Calculated properties

the SrCa₂Zn₂Si₂(112̄0) surface (R3̄m, rhombohedral) (6.3 Å thick film) was studied in DFT-HSE06, where its average DOS within approximately ±0.2 eV of the Fermi level equals 0.394 states/eV per atom.
Within DFT-PBEsol, Ti₈Nb (I4/mmm, tetragonal) is found to have an average DOS within approximately ±0.2 eV of the Fermi level of 1.603 states/eV per atom, a G_H of 28.46 GPa, a Young's modulus E in the Hill approximation of 79.21 GPa, a stiffness matrix element C11 of 171.4 GPa, a stiffness matrix element C12 of 79.71 GPa and a stiffness matrix element C13 of 116.0 GPa.
the La₂Cu₂O₅(010) surface (Pbam, orthorhombic) (5.2 Å thick film) was studied in DFT-PBEsol, where its average DOS within approximately ±0.2 eV of the Fermi level equals 0.326 states/eV per atom.
the Rh₅Sn(010) surface (Cmmm, orthorhombic) (5.8 Å thick film) was studied in DFT-PBEsol, where its average DOS within approximately ±0.2 eV of the Fermi level equals 1.543 states/eV per atom.
Within HSE12s, a (001) film of Zr3Au2Zn4 (about 14 Å thick ({10-11} on the underlying hexagonal axes)) is found to have an average DOS within approximately ±0.2 eV of the Fermi level of 0.520 states/eV per atom.
Within DFT-r2SCAN, the (11-20) surface of ScCu4P2 (R-3m) (3.9 Å film) is found to have an average DOS within approximately ±0.2 eV of the Fermi level of 0.478 states/eV per atom.
Within DFT-r2SCAN, the (10-10) surface of RhZn2Al6 (P-62m) (6.1 Å film) is found to have an average DOS within approximately ±0.2 eV of the Fermi level of 0.403 states/eV per atom.
the Ti₂Ni₂CuAl₅(100) surface (P4/mbm, tetragonal) (4.3 Å thick film) was studied in DFT-HSE06, where its average DOS within approximately ±0.2 eV of the Fermi level equals 0.547 states/eV per atom.
Within r2SCAN+SOC, the (100) surface of IrPdZnSn (I-4m2) (8.3 Å film) (remark: doubtful) is found to have an average DOS within approximately ±0.2 eV of the Fermi level of 0.451 states/eV per atom.
Within DFT (LDA), the Mo₂IrCo(110) surface (P4/mmm, tetragonal) (7.6 Å thick film) is found to have an average DOS within approximately ±0.2 eV of the Fermi level of 1.107 states/eV per atom.
Within LDA+SOC, the Np₂Ni₂In(100) surface (P4/mbm, tetragonal) (7.0 Å thick film) (remark: not the ground state) is found to have an average DOS within approximately ±0.2 eV of the Fermi level of 2.728 states/eV per atom, a highest spin magnetic moment among all atomic sites of 3.283 μB and a highest atom-resolved orbital moment m_L in absolute value of 3.512 μB.
Within HSEsol, a slab cut parallel to the (001) plane of Ir₂RhAl₈ (~11 Å thick, indexed on the ordered crystal's axes, outermost Al replaced by Pt) is found to have an average DOS within approximately ±0.2 eV of the Fermi level of 0.358 states/eV per atom.
Within DFT-HSE06, the Zr₂AuAg(110) surface (P4/mmm, tetragonal) (8.6 Å thick film) is found to have an average DOS within approximately ±0.2 eV of the Fermi level of 0.895 states/eV per atom.
Within DFT (LDA), LaIrRhSnP (P4/nmm, tetragonal) is found to have an average DOS within approximately ±0.2 eV of the Fermi level of 0.422 states/eV per atom.
Within DFT-HSE06, PtPdAgB (R3m, rhombohedral) is found to have an average DOS within approximately ±0.2 eV of the Fermi level of 0.171 states/eV per atom and an average Fermi velocity of 9.140 10⁵ m/s.
Within DFT-r2SCAN, the NiB₄(112̄0) surface (R3̄m, rhombohedral) (8.7 Å thick film) is found to have an average DOS within approximately ±0.2 eV of the Fermi level of 0.194 states/eV per atom.
VIr5 (Cmmm) was studied in HSE12+SOC, where its average DOS within approximately ±0.2 eV of the Fermi level equals 0.384 states/eV per atom.
the Sc₄HfAl₂(101̄1) surface (R3̄m, rhombohedral) (8.2 Å thick film) was studied in HISS, where its average DOS within approximately ±0.2 eV of the Fermi level equals 0.799 states/eV per atom.
the SrMnGe(100) surface (P4/nmm, tetragonal) (6.0 Å thick film) was studied in HSE12, where its average DOS within approximately ±0.2 eV of the Fermi level equals 0.248 states/eV per atom, its near-E_F spin polarization equals 56.42 % and its highest spin magnetic moment among all atomic sites equals 3.708 μB.
the LaZnSi(100) surface (I4̄m2, tetragonal) (8.5 Å thick film) was studied in DFT-PBEsol, where its average DOS within approximately ±0.2 eV of the Fermi level equals 0.742 states/eV per atom.
Within DFT-PBEsol, the ErMn₂Si₂(100) surface (I4/mmm, tetragonal) (7.7 Å thick film) is found to have an average DOS within approximately ±0.2 eV of the Fermi level of 1.782 states/eV per atom, a near-E_F spin polarization of -72.22 % and a highest spin magnetic moment among all atomic sites of 2.555 μB.
the Fe₄Pt₂Pd₂Ni(100) surface (C2/m, monoclinic) (10.7 Å thick film) was studied in DFT-PBEsol, where its average DOS within approximately ±0.2 eV of the Fermi level equals 0.842 states/eV per atom, its near-E_F spin polarization equals -59.42 % and its highest spin magnetic moment among all atomic sites equals 3.044 μB.
the YScIrNi(110) surface (F4̄3m, cubic) (4.6 Å thick film) was studied in DFT-r2SCAN, where its average DOS within approximately ±0.2 eV of the Fermi level equals 0.713 states/eV per atom.
the Rh₂NiAl(110) surface (Fm3̄m, cubic) (10.4 Å thick film) was studied in DFT-r2SCAN, where its average DOS within approximately ±0.2 eV of the Fermi level equals 0.568 states/eV per atom, its near-E_F spin polarization equals -56.48 % and its highest spin magnetic moment among all atomic sites equals 1.133 μB.